1. Sb in place of Si at the interface of SiO2 on Si(001), abrupt model, 1.69×10¹⁴ per cm²: r²SCAN (remark: a nearly equal site gives another shift; includes band bending; an idealized interface; this method failed its lab check) dopant-induced potential step at the SiO2/Si interface (positive when SiO2 bands rise relative to Si) -0.56 eV
2. In substituting for Si at the Si(111)/SiO2 interface (abrupt model), 1.95×10¹⁴ cm⁻²: r²SCAN (remark: includes band bending; an idealized interface; this method failed its lab check) dopant-induced potential step at the SiO2/Si interface (positive when SiO2 bands rise relative to Si) 0.13 eV
3. As-for-Si substitution at the graded interface of SiO2 with (110)-oriented Si, 1.59×10¹⁴ cm⁻²: HSE (remark: another sort of site lies lower; a nearly equal site gives another shift; includes band bending; an idealized interface; this method failed its lab check) dopant-induced potential step at the SiO2/Si interface (positive when SiO2 bands rise relative to Si) -0.51 eV